Computed values

DFT-r2SCAN gives Zn incorporated on the Ga sublattice (site 2 of 3) in monoclinic InGaN₂ (No. 6) (substitution level 1/6) an energy of substitution of 2.3 eV. rev-vdW-DF2 gives monoclinic Hf₃S₅Se (No. 8) a formation energy per atom of -1.7 eV atom⁻¹.